Computed values

Formula; Case; Method; Remark; Result
amorphous indium gallium oxide with an atomic In:Ga ratio of 3:1; "O atom (bonded to 3 In and 1 Ga; 2.98 Å from the defect) at an O vacancy (charge 0; the missing O was bonded to 3 In; nearest metals In at 1.8 Å, In at 2.2 Å, In at 2.3 Å, In at 2.8 Å and Ga at 3.8 Å)"; HSE06 on r²SCAN geometries; "such values missed their lab check; a learned potential made the glass"; ¹⁷O quadrupole coupling constant (C_Q) 2.54 MHz
amorphous TiO2 with 4.1 OH/nm²; "reaction O-[C4H12NSi]* + Ru(EtCp)2 → O-Ru(EtCp)* + [C4H12NSi]EtCp* (Ru(EtCp)2 = bis(ethylcyclopentadienyl)ruthenium) at a full inhibitor layer of bis(dimethylamino)dimethylsilane (bound by SiMe2(NMe2)2 + H* → SiC4H12N* + C2H7N; 2.0 per nm²), less one molecule per cell,, simulation cell cross-section 1.46 nm²"; r²SCAN+rVV10; "not checked against measurements; one patch of a glass that a learned potential made"; reaction energy from the separated reactants to the adsorbed products 1.99 eV
Ru(0001), with a full layer of H in fcc hollows; "N atom (in C6H16N, which has no bond to the surface; bonded to H and 3 C) of reacted NEt3 (turned into C6H16N (with H from the slab, with no bond to the surface)), coverage 0.99 per nm²"; r²SCAN on r²SCAN+rVV10 geometries; "other products may be lower; the hole is probably overscreened in this small cell; a charge-transfer final state, so the main line may lie higher"; "Bader charge of N with the core hole (hole charge included) -1.16 e; ΔN_Bader of the adsorbate (core-hole state minus ground state, overestimates charge transfer) 0.44"
B substituting for Si at the coincidence interface of C54 TiSi2(001) with Si-terminated 3C-SiC(111); one solute in every 0.59 nm², 3:7 surface cells coincident, 10.7° twist, SiC lattice strained by 1.6% and 1%, axes ordered from a (shortest) to c (longest); RPBE; "the same calculation in r2SCAN missed its lab check; an idealized interface, with no sites tried inside the SiC; includes a transfer of charge that parted faces wouldn't have"; ΔW_sep per solute atom (Rice-Wang), solute on the SiC fracture surface, negative for embrittlement -0.78 eV
bare (111)-oriented rhodium surface; "C atom (in CH3; bonded to 3 H, and to 2 Rh of the surface; one of 2 alike) of reacted SiMe3(NHSiMe3) (split into C4H13NSi2 (on Rh) and 2 × CH3 (on Rh)), at a coverage of 1.01/nm²"; r²SCAN on r²SCAN+rVV10 geometries; other products may be lower; "Bader atomic charge q(C) in the electronic ground state -0.32 e; Bader charge of C with the core hole (hole charge included) -1.07 e; ΔN_Bader of the adsorbate (core-hole state minus ground state, overestimates charge transfer) 0.80; initial-state C 1s CLS range over like atoms (max − min) 0.06 eV"
reaction cyclo[CCHCHCHCH]* → cyclo[CCCHCHCH]* + H* on Si-terminated C49-TiSi2(021) (axes a < c < b); -; rev-vdW-DF2; -; "breaking C-H bond distance at the TS 1.54 Å; imaginary frequency of the transition state (magnitude, rigid slab) 903 1/cm; net atomic Bader charges summed over the adsorbate in the transition state -2.01 e; ZPVE correction to the forward barrier height -0.10 eV"
reaction tmeda* → CH3N(CH3)CH2CHN(CH3)CH3* + H* on Al/Ni-terminated NiAl(110); tmeda: tetramethylethylenediamine; r²SCAN+rVV10//rev-vdW-DF2; the same calculation in rev-vdW-DF2 missed its lab check; "forward barrier Ea,fwd, referenced to the adsorbed reactant 1.14 eV; ETS relative to the gas-phase reactant -0.43 eV"
reaction Ta(N(CH3)2)3(NH2)* + H* → Ta(N(CH3)2)2(NH2)* + HN(CH3)2* on N-terminated ε-TaN(10-11); -; optB88-vdW//rev-vdW-DF2; the same calculation in rev-vdW-DF2 missed its lab check; ETS − EIS, with the reactants adsorbed separately as the initial state 2.15 eV